Calculated properties

Mg4CuGa (I422), -1.5% biaxial strain in the (100) plane; r²SCAN; lowest Γ-point phonon frequency excluding acoustic modes (imaginary reported as negative) 114.7 1/cm
Zn<sub>7</sub>S<sub>2</sub>Se<sub>3</sub>Te<sub>2</sub> (R3m); r²SCAN; lowest Γ-point phonon frequency excluding acoustic modes (imaginary reported as negative) 28.19 1/cm; isotropic average of the lattice thermal conductivity tensor at 300 K 8.969 W m-1 K-1; basal-plane (⊥ c) lattice thermal conductivity at T = 300 K 9.790 W m-1 K-1; average lattice thermal conductivity of the isotopically pure crystal at 300 K 9.277 W m-1 K-1
CaMgZn2Cd (I-4m2); PET-MAD-S 1.6 (machine-learned potential); lowest Γ-point phonon frequency excluding acoustic modes (imaginary reported as negative) 101.1 1/cm
Ti<sub>2</sub>Sn<sub>3</sub>S<sub>7</sub>Se<sub>3</sub> (P3m1), uniaxial strain ∥ [11-20]: -1.5%; PET-OMAD-S+D3(BJ) (machine-learned potential); lowest Γ-point phonon frequency excluding acoustic modes (imaginary reported as negative) 20.25 1/cm
Ga<sub>4</sub>SiO<sub>4</sub> (I-4); SevenNet-l3i5 (machine-learned potential); lowest Γ-point phonon frequency excluding acoustic modes (imaginary reported as negative) 105.8 1/cm
Pt2Ni2CuRu3 (Fmmm), -1% biaxial strain in the (001) plane; GGA-PBEsol; lowest Γ-point phonon frequency excluding acoustic modes (imaginary reported as negative) 54.18 1/cm
vanadium zinc carbide V<sub>3</sub>ZnC<sub>2</sub> (P6<sub>3</sub>/mmc); HSE; lowest Γ-point phonon frequency excluding acoustic modes (imaginary reported as negative) 74.63 1/cm
RuIr5 (Cmmm), +1% biaxial strain in the (001) plane; r²SCAN; lowest Γ-point phonon frequency excluding acoustic modes (imaginary reported as negative) 115.4 1/cm
La6MnZnN2 (I4/mmm), +2.4% biaxial strain in the (110) plane; MACE-MPA-0 (machine-learned potential); lowest Γ-point phonon frequency excluding acoustic modes (imaginary reported as negative) 38.66 1/cm
barium copper zinc oxide Ba<sub>2</sub>CuZnO<sub>4</sub> (P4/mmm); SevenNet-l3i5 (machine-learned potential); lowest Γ-point phonon frequency excluding acoustic modes (imaginary reported as negative) 71.10 1/cm
Sc3AsS2 (Immm); r²SCAN; lowest Γ-point phonon frequency excluding acoustic modes (imaginary reported as negative) 128.1 1/cm
V-Al compound V<sub>2</sub>Al (I4/mmm); HSEsol+SOC; lowest Γ-point phonon frequency excluding acoustic modes (imaginary reported as negative) 289.6 1/cm
MgSnSe2 (R-3m), at 2 GPa; SevenNet-0 (machine-learned potential); lowest Γ-point phonon frequency excluding acoustic modes (imaginary reported as negative) 44.75 1/cm
Ru-Rh-Al compound Ru<sub>2</sub>RhAl<sub>3</sub> (Cmmm), in the Ru<sub>2</sub>NiAl<sub>3</sub> lattice; SevenNet-l3i5 (machine-learned potential); lowest Γ-point phonon frequency excluding acoustic modes (imaginary reported as negative) 98.35 1/cm
SiAsS (P-1), +2.4% uniaxial strain along [100]; rVV10; lowest Γ-point phonon frequency excluding acoustic modes (imaginary reported as negative) 100.8 1/cm
Mg-Hf-Zr-In compound Mg<sub>2</sub>HfZr<sub>3</sub>In<sub>6</sub> (I4mm), P = 4.5 GPa; GGA-PBEsol; lowest Γ-point phonon frequency excluding acoustic modes (imaginary reported as negative) 53.86 1/cm